compound & space group & case & method & remark & result \\
\hline
NbV$_4$C$_4$ & I4/m, #87 & - & r²SCAN & - & minimum optical phonon frequency ω$_{min}$ at the Γ point (imaginary modes negative) 147.3 cm-1 \\
Al$_3$Ga$_2$InP$_6$ & P$\bar{4}$m2, #115 & - & EV93 & doubtful & m$_e$* 0.50 m0 \\
SnCl$_3$ & C2/m, #12 & P = 6 GPa & rVV10 & doubtful: the cells may differ in a second way, such as a distortion that only some of them made, so their differences needn't come from the stated change; without LO-TO splitting & highest Γ-point phonon frequency 354 cm-1 \\
TiTaN$_2$ & Pmma, #51 & - & optB86b-vdW & - & cell volume per atom 10 Å³ per atom \\